First-principles data

At the rev-vdW-DF2 level, an ordered monolayer of the sulfonic acid C6H6O3S (R-SO3H → RSO3* + H*, R = phenyl, H* on a surface anion) on α-Al2O3 (surface orientation (1-102), no adsorbates) (molecular coverage 2.74 nm⁻², 2 per periodic cell) shows a mean number of surface anchoring bonds of 2 per molecule and a mean d(O_mol–Al_surf) of 1.91 Å.
At the rev-vdW-DF2 level, an ordered monolayer of the carboxylic acid C7H6O2 (R-COOH → RCOO* + ½ H2, R = phenyl) on (110) face of bare tungsten (molecular coverage 4.04 nm⁻², 2 per periodic cell) (remark: a carboxylate has bent over, and binds through its carbon too; a ring has leant over, and binds through its carbons) shows a mean number of surface anchoring bonds of 5.5 per molecule and a mean d(C_mol–W_surf) of 2.45 Å.
At the rev-vdW-DF2 level, an ordered monolayer of C6H6O (R-OH → RO* + H*, R = phenyl, H* on a surface anion) on bare rutile GeO2(110) (3.74 molecules per nm², 2 per cell) (remark: sensitive to the slab's thickness) shows a mean number of surface anchoring bonds of 1 per molecule and a mean d(O_mol–Ge_surf) of 1.92 Å.
At the rev-vdW-DF2 level, an ordered monolayer of the carboxylic acid C7HF5O2 (R-COOH → RCOO* + ½ H2, R = pentafluorophenyl) on unmodified NiAl (110) surface (molecular coverage 4.33 nm⁻², 2 per periodic cell) shows a mean number of surface anchoring bonds of 2 per molecule and a mean d(O_mol–Al_surf) of 1.90 Å.
At the rev-vdW-DF2 level, an ordered monolayer of the aminosilane C10H17NSi (O-H* + R-SiMe2(NMe2) → O-SiMe2R* + HNMe2, R = phenyl) on hydroxylated monoclinic HfO2(-111), with 2.3 terminal OH and 2.3 bridging OH per nm² (2.29 molecules per nm², 1 per cell) shows a mean number of surface anchoring bonds of 1 per molecule and a Si(molecule)–O(surface) bond length of 1.65 Å.
At the rev-vdW-DF2 level, an ordered monolayer of the carboxylic acid C7H6O2 (R-COOH → RCOO* + ½ H2, R = phenyl) on bare tetragonal W2N(001), of the β-Mo2N type (3.64 molecules per nm², 2 per cell) (remark: a carboxylate has bent over, and binds through its carbon too; a ring has leant over, and binds through its carbons) shows a mean number of surface anchoring bonds of 5 per molecule, a mean d(O_mol–W_surf) of 2.05 Å and a mean d(C_mol–W_surf) of 2.42 Å.
At the rev-vdW-DF2 level, an ordered monolayer of the alkyne C8H6 (Ge-H* + R-C≡CH → Ge-CH=CHR*, R = phenyl) on Ge(111):H (1 H per topmost Ge) (molecular coverage 4.81 nm⁻², 2 per periodic cell) shows a mean number of surface anchoring bonds of 1 per molecule and a mean d(C_mol–Ge_surf) of 1.95 Å.
At the rev-vdW-DF2 level, an ordered monolayer of the phosphonic acid C12H11O3P (R-PO(OH)2 → RPO3H* + H*, R = biphenyl-4-yl, H* on a surface anion) on uncovered (110) surface of SnO2 with the rutile structure (molecular coverage 2.33 nm⁻², 1 per periodic cell) (remark: sensitive to the slab's thickness; protons moved, so the layer isn't quite the equation's product) shows a mean number of surface anchoring bonds of 2 per molecule and a mean d(O_mol–Sn_surf) of 2.05 Å.
According to rev-vdW-DF2, an ordered monolayer of the carboxylic acid C7H6O2 (R-COOH → RCOO* + ½ H2, R = phenyl) on (0001) face of bare titanium (molecular coverage 3.85 nm⁻², 2 per periodic cell) (remark: r2SCAN+rVV10's magnetism here may be an artefact; a carboxylate has bent over, and binds through its carbon too; without spin, though the layer may be magnetic) has a mean number of surface anchoring bonds of 9 per molecule, a mean d(O_mol–Ti_surf) of 2.12 Å and a mean d(C_mol–Ti_surf) of 2.39 Å.